Relaxed structures from a DFT study of interstitial C at the C core of the basal 90° Shockley partial in SiC (P63mc)

They can include metastable forms and reference structures, such as a clean host or a free molecule. Learned potentials proposed many of the starting structures, and made any amorphous part.

The defect in the dipole's cell (C449Si448), relaxed in r2SCAN:
897
Lattice="19.5304 -20.1947 -1.4829 17.7455 20.1947 1.5496 0 0 12.3107" pbc="T T T"
C 6.994 -3 -0.096
Si 5.317 -2.264 -0.097
C 19.099 -17.971 -0.029
Si 20.896 -17.347 -0.026
C 20.983 -15.452 -0.004
C 15.689 -15.425 -0.013
Si 17.463 -14.802 -0.005
Si 22.776 -14.828 0.004
C 17.5 -12.909 0.014
C 22.815 -12.922 0.027
Si 15.737 -12.277 0.014
Si 21.042 -12.287 0.024
Si 26.39 -12.314 0.049
C 10.43 -10.417 0.021
C 15.738 -10.398 0.031
C 21.053 -10.392 0.041
Si 13.965 -9.781 0.03
Si 19.273 -9.761 0.04
C 8.648 -7.954 0.004
C 13.943 -7.903 0.045
Si 10.421 -7.358 0.033
C 31.81 -5.316 0.029
Si 6.928 -4.867 -0.041
Si 28.178 -4.575 0.037
C 33.731 -2.812 -0.004
C 28.168 -2.602 0.001
Si 31.964 -2.15 -0.021
C 26.4 -10.396 0.054
Si 24.62 -9.748 0.051
C 19.252 -7.864 0.057
C 24.616 -7.831 0.064
C 29.972 -7.824 0.052
Si 15.698 -7.261 0.055
Si 21.023 -7.231 0.064
Si 26.399 -7.177 0.066
C 10.415 -5.507 0.051
C 15.648 -5.377 0.077
C 20.97 -5.34 0.084
C 26.383 -5.256 0.08
Si 12.159 -4.841 0.068
Si 17.396 -4.728 0.084
Si 22.739 -4.694 0.093
C 12.122 -2.971 0.101
C 17.285 -2.836 0.107
C 22.624 -2.8 0.122
Si 10.361 -2.497 0.069
Si 15.491 -2.22 0.113
Si 20.797 -2.188 0.115
Si 26.226 -2.076 0.131
C 15.275 -0.333 0.142
C 20.583 -0.304 0.134
Si 18.778 0.323 0.122
C 10.217 -0.664 0.178
Si 13.454 0.285 0.179
Si 24.05 0.369 0.193
C 25.843 -0.221 0.299
C 9.18 -0.099 0.913
C 7.938 -0.61 1.341
C 29.619 -0.195 1.303
C 2.903 -0.322 1.425
Si 4.72 0.287 1.396
Si 31.408 0.386 1.426
C 4.926 2.177 1.447
Si 18.242 -17.333 1.512
C 23.655 -15.472 1.54
C 18.328 -15.442 1.531
Si 14.833 -14.777 1.529
Si 20.11 -14.813 1.538
C 14.858 -12.894 1.549
Si 13.092 -12.272 1.549
Si 7.767 -7.35 1.537
C 7.776 -5.49 1.521
C 4.425 -2.881 1.459
C 30.996 -2.759 1.531
Si 7.816 -2.456 1.467
Si 2.699 -2.218 1.46
Si 34.663 -2.186 1.528
Si 29.207 -2.051 1.5
C 34.873 -0.292 1.492
Si 36.674 0.332 1.506
C 31.585 2.274 1.499
Si 6.766 2.772 1.456
Si 33.359 2.882 1.514
Si 28.167 3.02 1.524
C 6.819 4.68 1.503
C 28.18 4.868 1.54
Si 29.949 5.451 1.538
Si 10.43 10.44 1.544
C 15.798 12.311 1.532
C 21.097 12.28 1.536
Si 17.582 12.931 1.529
Si 22.868 12.881 1.536
Si 12.241 12.976 1.529
C 17.64 14.824 1.509
C 22.901 14.757 1.514
Si 19.429 15.449 1.505
Si 14.096 15.485 1.505
C 19.545 17.346 1.476
Si 17.802 17.994 1.475
C 20.152 -12.914 1.558
C 25.489 -12.943 1.581
Si 18.384 -12.283 1.557
Si 23.713 -12.295 1.571
C 13.089 -10.406 1.565
C 18.389 -10.395 1.574
C 23.726 -10.389 1.585
Si 11.314 -9.807 1.563
Si 16.615 -9.766 1.574
Si 21.943 -9.755 1.584
Si 27.292 -9.746 1.596
C 11.303 -7.945 1.572
C 16.59 -7.876 1.591
C 21.929 -7.851 1.6
C 27.296 -7.818 1.602
Si 13.057 -7.302 1.588
Si 18.354 -7.243 1.598
Si 23.708 -7.21 1.606
Si 29.079 -7.17 1.59
C 13.023 -5.432 1.614
C 18.298 -5.356 1.619
C 23.666 -5.311 1.626
C 29.091 -5.235 1.577
Si 9.538 -4.9 1.587
Si 14.754 -4.752 1.62
Si 20.056 -4.714 1.627
Si 30.922 -4.659 1.564
Si 25.446 -4.646 1.63
C 9.542 -3.046 1.622
C 14.653 -2.858 1.648
Si 18.131 -2.201 1.648
C 15.948 2.204 1.643
C 21.254 2.229 1.642
C 26.432 2.389 1.637
Si 12.348 2.821 1.647
Si 17.71 2.839 1.635
Si 22.991 2.876 1.643
C 12.264 4.709 1.6
C 17.622 4.728 1.608
C 22.925 4.76 1.609
Si 8.63 5.286 1.559
Si 14.038 5.352 1.599
Si 19.385 5.366 1.605
Si 24.667 5.43 1.595
C 8.638 7.22 1.555
C 14.002 7.254 1.577
C 19.343 7.258 1.582
C 24.645 7.3 1.576
C 29.955 7.32 1.557
Si 12.209 7.869 1.569
Si 17.563 7.881 1.577
Si 22.871 7.893 1.578
Si 28.181 7.92 1.561
C 12.208 9.782 1.551
C 17.552 9.772 1.557
C 22.857 9.764 1.563
Si 15.777 10.41 1.551
Si 21.088 10.394 1.557
Si 26.398 10.378 1.564
C 19.939 -2.821 1.651
C 25.353 -2.746 1.667
Si 12.865 -2.259 1.659
Si 23.49 -2.157 1.666
C 12.578 -0.372 1.741
C 17.93 -0.316 1.663
C 23.223 -0.279 1.718
Si 16.119 0.311 1.673
Si 21.424 0.338 1.677
C 10.579 2.188 1.657
Si 10.695 0.327 1.878
Si 26.625 0.544 1.881
Si 28.832 0.548 2.806
Si 7.294 0.223 2.867
C 19.098 -17.971 3.05
C 6.976 -3.011 3.023
Si 5.298 -2.267 3.004
C 5.501 -0.367 2.955
C 32.233 -0.263 2.979
Si 2.053 0.319 2.976
Si 34.03 0.349 3.025
C 7.661 2.108 2.989
C 2.233 2.21 2.994
C 29.009 2.394 3.042
Si 4.047 2.825 2.994
Si 30.767 2.943 3.045
Si 5.929 5.335 3.042
C 14.972 14.841 3.048
C 20.283 14.805 3.049
Si 22.063 15.415 3.046
Si 16.774 15.464 3.044
C 16.888 17.362 3.02
Si 20.896 -17.346 3.054
C 20.982 -15.452 3.074
C 15.689 -15.425 3.065
Si 17.462 -14.802 3.072
Si 22.775 -14.827 3.082
C 17.5 -12.908 3.092
C 22.815 -12.921 3.105
Si 15.737 -12.277 3.091
Si 21.042 -12.287 3.101
Si 26.389 -12.312 3.127
C 10.429 -10.416 3.098
C 15.737 -10.397 3.108
C 21.053 -10.391 3.118
C 26.4 -10.395 3.132
Si 13.964 -9.78 3.108
Si 19.273 -9.76 3.117
Si 24.62 -9.747 3.128
C 8.648 -7.951 3.081
C 13.944 -7.903 3.124
C 19.252 -7.864 3.134
C 24.616 -7.831 3.142
C 29.972 -7.824 3.13
Si 10.418 -7.35 3.107
Si 15.698 -7.259 3.132
Si 21.024 -7.231 3.141
Si 26.399 -7.177 3.144
C 10.407 -5.497 3.124
C 31.81 -5.316 3.106
Si 6.92 -4.872 3.058
Si 12.135 -4.812 3.148
Si 28.179 -4.575 3.114
C 33.731 -2.812 3.073
C 28.169 -2.602 3.079
Si 31.964 -2.15 3.057
C 34.203 2.239 3.051
Si 9.548 2.706 3.144
C 9.527 4.636 3.121
C 14.945 4.716 3.145
C 20.281 4.738 3.148
C 25.548 4.831 3.134
C 30.813 4.816 3.072
Si 11.327 5.305 3.13
Si 16.718 5.356 3.143
Si 22.035 5.381 3.143
Si 27.303 5.466 3.09
C 11.313 7.227 3.11
C 16.676 7.255 3.119
C 21.998 7.267 3.121
C 27.297 7.326 3.098
Si 9.532 7.868 3.095
Si 14.891 7.879 3.114
Si 20.222 7.882 3.118
Si 25.521 7.912 3.111
C 9.537 9.79 3.084
C 14.884 9.777 3.094
C 20.207 9.766 3.098
C 25.512 9.772 3.104
Si 13.106 10.419 3.088
Si 18.438 10.403 3.093
Si 23.739 10.384 3.098
C 13.126 12.33 3.071
C 18.455 12.299 3.072
C 23.739 12.258 3.08
Si 14.918 12.945 3.067
Si 20.231 12.915 3.071
C 15.647 -5.375 3.154
C 20.97 -5.34 3.162
C 26.384 -5.256 3.158
Si 17.394 -4.727 3.161
Si 22.739 -4.693 3.17
C 12.071 -2.925 3.188
C 17.28 -2.834 3.184
C 22.624 -2.8 3.2
Si 10.306 -2.378 3.206
Si 15.483 -2.217 3.189
Si 20.797 -2.187 3.192
Si 26.227 -2.076 3.209
C 15.26 -0.331 3.216
C 20.583 -0.304 3.212
Si 18.778 0.323 3.199
C 13.261 2.179 3.195
C 18.613 2.216 3.177
C 23.87 2.259 3.188
Si 15.033 2.822 3.179
Si 20.363 2.851 3.176
Si 25.572 2.97 3.173
Si 13.43 0.283 3.256
Si 24.051 0.369 3.27
C 25.844 -0.221 3.377
C 9.867 -0.552 3.528
C 8.276 -0.552 4.199
C 29.619 -0.195 4.38
C 4.414 -2.886 4.548
Si 7.875 -2.393 4.526
Si 2.693 -2.217 4.546
C 2.886 -0.32 4.521
Si 4.693 0.294 4.496
Si 31.408 0.386 4.503
C 4.922 2.186 4.53
Si 6.768 2.778 4.537
C 17.992 19.89 4.53
Si 18.241 -17.333 4.59
C 23.654 -15.468 4.62
C 18.327 -15.441 4.609
Si 14.833 -14.777 4.606
Si 20.109 -14.812 4.615
C 14.857 -12.894 4.627
C 20.151 -12.913 4.636
Si 13.092 -12.272 4.627
Si 18.383 -12.283 4.635
Si 23.712 -12.294 4.649
C 13.088 -10.406 4.642
Si 11.313 -9.805 4.638
C 11.301 -7.941 4.646
Si 7.767 -7.355 4.617
C 7.778 -5.501 4.603
Si 30.922 -4.659 4.642
C 30.996 -2.759 4.609
Si 34.663 -2.186 4.607
Si 29.207 -2.051 4.578
C 34.872 -0.292 4.571
Si 36.673 0.332 4.587
C 31.585 2.275 4.576
Si 33.358 2.882 4.591
Si 28.167 3.02 4.602
C 6.817 4.683 4.583
C 28.18 4.868 4.617
Si 8.626 5.293 4.642
Si 29.949 5.451 4.616
C 8.637 7.223 4.635
C 29.955 7.32 4.635
Si 12.207 7.868 4.647
Si 28.181 7.921 4.638
C 12.208 9.781 4.629
C 17.551 9.772 4.635
C 22.857 9.765 4.64
Si 10.43 10.44 4.622
Si 15.777 10.41 4.63
Si 21.088 10.394 4.634
Si 26.398 10.38 4.641
C 15.798 12.311 4.61
C 21.095 12.279 4.614
Si 17.582 12.931 4.607
Si 22.866 12.88 4.615
Si 12.241 12.976 4.607
C 17.639 14.823 4.587
C 22.896 14.752 4.595
Si 19.428 15.449 4.584
Si 14.096 15.485 4.583
C 19.544 17.347 4.557
Si 17.801 17.994 4.555
C 25.488 -12.943 4.66
C 18.389 -10.394 4.652
C 23.726 -10.389 4.663
Si 16.615 -9.765 4.651
Si 21.943 -9.755 4.661
Si 27.292 -9.746 4.674
C 16.59 -7.875 4.668
C 21.929 -7.851 4.678
C 27.296 -7.818 4.68
Si 13.054 -7.296 4.661
Si 18.354 -7.243 4.675
Si 23.708 -7.21 4.684
Si 29.079 -7.17 4.668
C 13.018 -5.421 4.684
C 18.297 -5.355 4.696
C 23.667 -5.311 4.703
C 29.091 -5.235 4.655
Si 9.538 -4.911 4.668
Si 14.752 -4.75 4.695
Si 20.056 -4.714 4.704
Si 25.446 -4.646 4.707
C 9.551 -3.078 4.721
C 14.649 -2.857 4.724
C 19.938 -2.821 4.727
C 25.353 -2.746 4.744
Si 12.863 -2.256 4.738
Si 18.13 -2.201 4.724
Si 23.49 -2.157 4.743
C 17.928 -0.315 4.738
Si 16.114 0.311 4.746
C 10.512 2.094 4.729
C 15.949 2.204 4.721
C 21.255 2.229 4.719
C 26.432 2.389 4.714
Si 12.31 2.775 4.718
Si 17.71 2.839 4.712
Si 22.992 2.876 4.72
C 12.242 4.677 4.678
C 17.622 4.727 4.686
C 22.925 4.76 4.686
Si 14.027 5.335 4.677
Si 19.385 5.365 4.683
Si 24.667 5.431 4.672
C 13.995 7.243 4.654
C 19.343 7.258 4.66
C 24.645 7.3 4.654
Si 17.562 7.881 4.655
Si 22.871 7.893 4.656
C 12.573 -0.372 4.82
C 23.224 -0.279 4.795
Si 21.426 0.338 4.754
Si 10.696 0.196 4.961
Si 26.625 0.544 4.959
Si 7.479 0.208 5.851
Si 28.832 0.548 5.884
C 5.601 -0.361 5.98
C 19.097 -17.969 6.128
Si 20.894 -17.343 6.131
C 15.689 -15.425 6.142
Si 17.462 -14.801 6.15
Si 6.931 -4.855 6.125
C 7.003 -2.981 6.079
Si 5.322 -2.257 6.067
Si 31.963 -2.15 6.134
C 32.232 -0.263 6.057
Si 2.047 0.321 6.061
Si 34.029 0.349 6.104
C 7.681 2.107 6.061
C 2.232 2.214 6.074
C 34.202 2.239 6.129
C 29.009 2.394 6.119
Si 4.047 2.83 6.073
Si 30.767 2.943 6.123
C 30.813 4.816 6.15
Si 5.929 5.336 6.122
C 13.125 12.33 6.149
C 18.455 12.298 6.15
Si 14.918 12.945 6.145
Si 20.23 12.915 6.149
C 14.972 14.841 6.126
C 20.28 14.803 6.128
Si 22.059 15.414 6.128
Si 16.773 15.464 6.122
C 16.888 17.362 6.099
C 20.981 -15.45 6.152
Si 22.774 -14.825 6.161
C 17.5 -12.908 6.17
C 22.814 -12.92 6.183
Si 15.737 -12.276 6.169
Si 21.042 -12.286 6.179
Si 26.39 -12.313 6.205
C 10.43 -10.417 6.174
C 15.737 -10.397 6.185
C 21.053 -10.391 6.196
C 26.4 -10.395 6.209
Si 13.964 -9.779 6.184
Si 19.273 -9.76 6.195
Si 24.62 -9.747 6.206
C 8.649 -7.955 6.16
C 13.942 -7.9 6.198
C 19.252 -7.864 6.211
C 24.616 -7.831 6.22
C 29.972 -7.824 6.208
Si 10.42 -7.356 6.185
Si 15.698 -7.259 6.208
Si 21.024 -7.231 6.219
Si 26.399 -7.177 6.222
C 10.411 -5.505 6.204
C 15.646 -5.375 6.229
C 20.971 -5.34 6.238
C 26.384 -5.256 6.235
C 31.81 -5.316 6.184
Si 12.139 -4.817 6.227
Si 17.395 -4.728 6.237
Si 22.74 -4.694 6.248
Si 28.179 -4.575 6.192
C 33.73 -2.811 6.151
C 28.169 -2.602 6.157
Si 9.546 2.697 6.221
C 9.529 4.63 6.198
C 14.941 4.712 6.222
C 20.281 4.738 6.226
C 25.548 4.831 6.212
Si 11.324 5.299 6.208
Si 16.715 5.355 6.219
Si 22.035 5.381 6.221
Si 27.303 5.466 6.167
C 11.313 7.223 6.187
C 16.675 7.253 6.197
C 21.999 7.267 6.198
C 27.297 7.326 6.175
Si 9.532 7.867 6.174
Si 14.888 7.875 6.191
Si 20.223 7.883 6.195
Si 25.522 7.912 6.188
C 9.538 9.79 6.162
C 14.883 9.774 6.171
C 20.208 9.766 6.177
C 25.512 9.772 6.182
Si 13.106 10.418 6.165
Si 18.438 10.403 6.17
Si 23.738 10.383 6.176
C 23.738 12.256 6.159
C 12.082 -2.931 6.27
C 17.281 -2.835 6.26
C 22.625 -2.8 6.277
Si 10.316 -2.404 6.294
Si 15.485 -2.218 6.264
Si 20.799 -2.187 6.268
Si 26.226 -2.076 6.286
C 15.263 -0.332 6.291
C 20.586 -0.304 6.287
Si 13.433 0.281 6.331
Si 18.782 0.323 6.273
Si 24.051 0.369 6.348
C 13.252 2.173 6.267
C 18.614 2.216 6.254
C 23.87 2.259 6.266
Si 15.028 2.82 6.253
Si 20.364 2.852 6.253
Si 25.572 2.97 6.251
C 25.844 -0.221 6.455
C 9.893 -0.572 6.606
C 8.306 -0.558 7.277
C 29.619 -0.195 7.458
Si 4.752 0.292 7.545
C 4.429 -2.878 7.616
Si 7.888 -2.393 7.602
Si 2.704 -2.216 7.617
C 2.921 -0.319 7.584
C 34.869 -0.292 7.649
Si 31.408 0.386 7.581
C 4.934 2.184 7.602
Si 6.778 2.767 7.611
C 19.541 17.346 7.638
Si 17.799 17.994 7.635
C 17.988 19.891 7.613
Si 18.24 -17.332 7.668
C 23.656 -15.47 7.695
C 18.327 -15.441 7.686
Si 14.833 -14.777 7.684
Si 20.109 -14.811 7.693
C 14.858 -12.895 7.704
C 20.151 -12.913 7.714
C 25.488 -12.943 7.736
Si 13.093 -12.273 7.704
Si 18.383 -12.283 7.712
Si 23.713 -12.294 7.727
C 13.09 -10.408 7.718
C 18.389 -10.394 7.729
C 23.726 -10.389 7.741
Si 11.315 -9.809 7.715
Si 16.615 -9.766 7.728
Si 21.943 -9.755 7.739
C 11.305 -7.949 7.722
C 16.59 -7.876 7.744
Si 7.767 -7.354 7.692
Si 13.056 -7.3 7.738
Si 29.079 -7.17 7.746
C 7.778 -5.497 7.676
C 29.091 -5.236 7.733
Si 9.542 -4.92 7.746
Si 30.922 -4.659 7.72
C 30.996 -2.759 7.686
Si 34.661 -2.185 7.685
Si 29.206 -2.051 7.656
Si 36.669 0.334 7.665
C 31.585 2.275 7.654
Si 33.358 2.882 7.669
Si 28.167 3.02 7.68
C 6.821 4.677 7.659
C 28.18 4.868 7.695
Si 8.629 5.288 7.72
Si 24.667 5.43 7.75
Si 29.95 5.45 7.693
C 8.637 7.221 7.712
C 13.995 7.242 7.732
C 19.343 7.258 7.737
C 24.645 7.3 7.731
C 29.955 7.319 7.712
Si 12.207 7.866 7.724
Si 17.562 7.88 7.732
Si 22.871 7.893 7.733
Si 28.181 7.92 7.715
C 12.208 9.78 7.706
C 17.551 9.771 7.712
C 22.857 9.765 7.718
Si 10.43 10.44 7.7
Si 15.777 10.408 7.706
Si 21.089 10.395 7.712
Si 26.399 10.378 7.719
C 15.798 12.31 7.687
C 21.098 12.281 7.691
Si 17.582 12.931 7.685
Si 22.87 12.884 7.693
Si 12.241 12.976 7.685
C 17.638 14.823 7.665
C 22.904 14.76 7.672
Si 19.427 15.449 7.663
Si 14.095 15.485 7.661
Si 27.292 -9.746 7.751
C 21.929 -7.851 7.755
C 27.296 -7.818 7.757
Si 18.354 -7.244 7.752
Si 23.708 -7.21 7.762
C 13.022 -5.426 7.761
C 18.299 -5.356 7.772
C 23.667 -5.311 7.781
Si 14.756 -4.753 7.773
Si 20.057 -4.715 7.781
Si 25.446 -4.646 7.785
C 9.557 -3.089 7.804
C 14.658 -2.86 7.802
C 19.941 -2.822 7.803
C 25.353 -2.746 7.822
Si 12.874 -2.26 7.817
Si 18.135 -2.202 7.799
Si 23.49 -2.158 7.821
C 17.938 -0.316 7.809
Si 16.131 0.311 7.814
Si 21.425 0.338 7.832
C 10.517 2.088 7.803
C 15.95 2.204 7.794
C 21.254 2.229 7.797
C 26.432 2.389 7.792
Si 12.314 2.772 7.796
Si 17.711 2.839 7.788
Si 22.991 2.876 7.798
C 12.243 4.675 7.756
C 17.622 4.728 7.762
C 22.925 4.76 7.764
Si 14.027 5.334 7.755
Si 19.385 5.366 7.76
C 12.595 -0.375 7.897
C 23.223 -0.28 7.873
Si 10.717 0.189 8.034
Si 26.625 0.544 8.037
Si 7.501 0.203 8.938
Si 28.831 0.548 8.962
Si 5.328 -2.256 9.141
C 5.619 -0.362 9.055
C 32.231 -0.263 9.135
Si 2.061 0.321 9.126
C 7.689 2.104 9.142
C 2.234 2.213 9.147
Si 4.05 2.827 9.144
C 19.098 -17.97 9.204
Si 20.896 -17.345 9.207
C 20.982 -15.451 9.229
C 15.689 -15.425 9.22
Si 17.462 -14.802 9.228
Si 22.776 -14.827 9.237
C 17.5 -12.908 9.248
Si 15.738 -12.277 9.247
C 8.649 -7.958 9.235
Si 6.932 -4.856 9.2
C 7.008 -2.979 9.154
C 33.73 -2.812 9.229
C 28.168 -2.602 9.234
Si 31.963 -2.15 9.212
Si 34.028 0.349 9.182
C 34.202 2.239 9.207
C 29.009 2.394 9.197
Si 30.767 2.943 9.2
C 30.813 4.816 9.227
Si 5.93 5.335 9.197
Si 27.303 5.465 9.245
C 9.538 9.79 9.24
C 14.884 9.775 9.248
Si 13.106 10.418 9.242
Si 18.439 10.403 9.248
C 13.125 12.33 9.226
C 18.456 12.299 9.227
C 23.739 12.256 9.236
Si 14.918 12.945 9.222
Si 20.232 12.916 9.226
C 14.971 14.841 9.203
C 20.285 14.805 9.205
Si 22.065 15.419 9.202
Si 16.772 15.464 9.2
C 16.886 17.362 9.177
C 22.815 -12.922 9.26
Si 21.042 -12.287 9.257
Si 26.39 -12.314 9.282
C 10.431 -10.417 9.253
C 15.738 -10.398 9.263
C 21.053 -10.391 9.274
C 26.4 -10.396 9.287
Si 13.965 -9.782 9.261
Si 19.273 -9.761 9.272
Si 24.62 -9.748 9.284
C 13.944 -7.905 9.274
C 19.252 -7.864 9.289
C 24.616 -7.831 9.298
C 29.972 -7.824 9.286
Si 10.423 -7.366 9.261
Si 15.699 -7.261 9.285
Si 21.024 -7.231 9.297
Si 26.399 -7.177 9.3
C 10.417 -5.521 9.277
C 15.651 -5.378 9.306
C 20.97 -5.34 9.316
C 26.383 -5.256 9.313
C 31.81 -5.316 9.262
Si 12.143 -4.826 9.304
Si 17.398 -4.729 9.314
Si 22.739 -4.694 9.326
Si 28.178 -4.575 9.27
C 12.091 -2.939 9.346
C 17.291 -2.837 9.336
Si 15.5 -2.22 9.338
Si 20.798 -2.188 9.347
C 13.264 2.174 9.342
C 18.613 2.215 9.331
C 23.87 2.259 9.343
Si 9.556 2.692 9.3
Si 15.034 2.824 9.329
Si 20.363 2.851 9.33
Si 25.572 2.97 9.329
C 9.534 4.627 9.275
C 14.945 4.715 9.299
C 20.281 4.737 9.303
C 25.548 4.831 9.29
Si 11.326 5.3 9.286
Si 16.717 5.356 9.296
Si 22.035 5.381 9.298
C 11.314 7.223 9.265
C 16.676 7.254 9.274
C 21.999 7.266 9.275
C 27.297 7.326 9.253
Si 9.533 7.867 9.251
Si 14.889 7.876 9.268
Si 20.223 7.883 9.273
Si 25.521 7.91 9.266
C 20.208 9.767 9.254
C 25.512 9.77 9.259
Si 23.738 10.383 9.254
C 22.624 -2.8 9.355
Si 10.326 -2.412 9.368
Si 26.226 -2.076 9.364
C 15.299 -0.333 9.355
C 20.583 -0.304 9.366
Si 13.493 0.281 9.384
Si 18.779 0.322 9.352
Si 24.05 0.369 9.426
C 25.843 -0.221 9.533
C 9.926 -0.572 9.685
C 8.316 -0.559 10.384
C 29.618 -0.195 10.536
Si 4.74 0.293 10.61
Si 18.242 -17.333 10.745
C 7.775 -5.513 10.749
C 4.425 -2.881 10.686
Si 7.893 -2.399 10.68
Si 2.702 -2.216 10.69
Si 29.206 -2.051 10.734
C 2.916 -0.32 10.655
C 34.872 -0.292 10.725
Si 36.674 0.333 10.739
Si 31.407 0.386 10.659
C 4.931 2.183 10.675
C 31.585 2.275 10.732
Si 6.771 2.776 10.683
Si 33.358 2.882 10.747
C 6.821 4.681 10.733
C 17.64 14.824 10.742
C 22.906 14.761 10.748
Si 19.429 15.45 10.738
Si 14.095 15.485 10.739
C 19.545 17.347 10.71
Si 17.802 17.995 10.709
C 17.996 19.891 10.684
C 23.657 -15.473 10.773
C 18.327 -15.442 10.764
Si 14.833 -14.777 10.762
Si 20.11 -14.813 10.771
C 14.858 -12.895 10.782
C 20.152 -12.914 10.791
C 25.489 -12.945 10.814
Si 13.093 -12.273 10.782
Si 18.384 -12.283 10.79
Si 23.713 -12.295 10.804
C 13.09 -10.407 10.797
C 18.39 -10.395 10.807
C 23.726 -10.389 10.818
Si 11.314 -9.809 10.795
Si 16.615 -9.766 10.806
Si 21.943 -9.755 10.817
Si 27.292 -9.746 10.829
C 11.303 -7.947 10.804
C 16.59 -7.876 10.823
C 21.929 -7.851 10.833
C 27.296 -7.818 10.835
Si 7.764 -7.363 10.768
Si 13.058 -7.306 10.815
Si 18.354 -7.244 10.831
Si 23.707 -7.21 10.839
Si 29.079 -7.17 10.823
C 13.029 -5.436 10.834
C 29.091 -5.235 10.81
Si 9.539 -4.947 10.811
Si 14.763 -4.758 10.849
Si 30.922 -4.659 10.798
C 9.549 -3.129 10.85
C 30.995 -2.759 10.764
Si 34.663 -2.185 10.762
Si 28.167 3.02 10.758
C 12.249 4.683 10.833
C 17.622 4.728 10.84
C 22.925 4.76 10.841
C 28.18 4.868 10.773
Si 8.632 5.288 10.797
Si 14.032 5.339 10.833
Si 19.385 5.365 10.837
Si 24.667 5.43 10.827
Si 29.95 5.45 10.771
C 8.638 7.221 10.789
C 13.998 7.246 10.811
C 19.343 7.258 10.815
C 24.645 7.3 10.809
C 29.956 7.319 10.79
Si 12.208 7.868 10.802
Si 17.563 7.881 10.81
Si 22.871 7.892 10.811
Si 28.182 7.92 10.793
C 12.208 9.781 10.784
C 17.552 9.772 10.79
C 22.857 9.764 10.795
Si 10.43 10.44 10.778
Si 15.778 10.41 10.783
Si 21.089 10.395 10.789
Si 26.398 10.375 10.796
C 15.799 12.311 10.764
C 21.098 12.282 10.769
Si 17.582 12.931 10.762
Si 22.87 12.884 10.769
Si 12.241 12.976 10.762
C 18.298 -5.356 10.852
C 23.666 -5.311 10.859
Si 20.057 -4.715 10.86
Si 25.446 -4.646 10.863
C 14.676 -2.867 10.875
C 19.94 -2.822 10.883
C 25.353 -2.746 10.9
Si 12.902 -2.273 10.884
Si 18.133 -2.203 10.88
Si 23.489 -2.157 10.899
C 12.696 -0.382 10.927
C 17.933 -0.317 10.894
Si 16.124 0.31 10.901
Si 21.424 0.338 10.91
C 10.541 2.084 10.878
C 15.95 2.204 10.873
C 21.254 2.229 10.875
C 26.432 2.389 10.87
Si 12.327 2.786 10.874
Si 17.711 2.838 10.866
Si 22.991 2.876 10.876
C 23.223 -0.28 10.951
Si 10.907 0.204 11.021
Si 26.624 0.544 11.114
Si 7.435 0.238 12.021
Si 28.831 0.548 12.04
C 5.577 -0.367 12.128
C 32.233 -0.263 12.212
Si 2.058 0.32 12.201
C 7.665 2.124 12.22
C 2.234 2.211 12.224
Si 4.05 2.824 12.223
Si 34.03 0.349 12.258
C 34.203 2.239 12.284
C 29.009 2.395 12.275
Si 30.767 2.943 12.278
C 9.536 4.624 12.348
C 30.813 4.816 12.305
Si 5.931 5.333 12.274
Si 27.303 5.466 12.322
C 11.314 7.227 12.342
C 27.297 7.326 12.331
Si 9.533 7.868 12.328
Si 14.891 7.88 12.345
Si 25.522 7.911 12.344
C 9.538 9.791 12.317
C 14.885 9.778 12.325
C 20.208 9.766 12.331
C 25.512 9.771 12.337
Si 13.106 10.419 12.32
Si 18.439 10.404 12.325
Si 23.737 10.381 12.331
C 13.126 12.331 12.304
C 18.456 12.299 12.305
C 23.736 12.253 12.313
Si 14.918 12.945 12.3
Si 20.232 12.916 12.303
C 14.972 14.841 12.281
C 20.284 14.804 12.281
Si 22.063 15.418 12.277
Si 16.774 15.465 12.277
C 16.888 17.362 12.253
C 13.262 2.181 12.425
C 18.612 2.215 12.41
C 23.87 2.259 12.421
Si 9.558 2.675 12.382
Si 15.035 2.824 12.408
Si 20.363 2.851 12.409
Si 25.572 2.97 12.406
C 14.947 4.717 12.377
C 20.281 4.737 12.381
C 25.548 4.831 12.367
Si 11.328 5.304 12.364
Si 16.719 5.357 12.374
Si 22.035 5.381 12.376
C 16.677 7.255 12.351
C 21.999 7.267 12.354
Si 20.223 7.883 12.35
C 17.995 19.89 13.76
